DFT results

According to DFT-PBEsol, tetragonal Mo$_2$CaO$_4$ in I4$_1$/amd, no. 141 has a heat of formation of -2.01 eV atom⁻¹.
At the DFT-HSE06 level, trigonal WTa$_3$Si$_2$C$_6$ in P3m1, no. 156 (remark: doubtful: it includes the strain energy of another functional's geometry) shows a heat of formation of 0.13 eV atom⁻¹.